{"compound": "orthorhombic MnCuP", "space_group": "Pnma, no. 62", "method": "DFT-r2SCAN", "Mn 3d orbital occupancy per atom": 5.6, "DOS-weighted average of E − E_F over occupied Mn 3d states [eV]": -3.54, "Cu 3d orbital occupancy per atom": 9.7, "DOS-weighted average of E − E_F over occupied Cu 3d states [eV]": -4.10, "P 3p orbital occupancy per atom": 4.4, "DOS-weighted average of E − E_F over occupied P 3p states [eV]": -4.86}